Crystal  Symmetry  Functional  Density [g/cm^3]  Formation energy with respect to competing phases [meV per atom]  E_coh per atom [eV per atom]  Density of states at the Fermi energy [per eV per atom]
Rh2LiSi2  #127  r2SCAN  6.68  2  5.14  0.21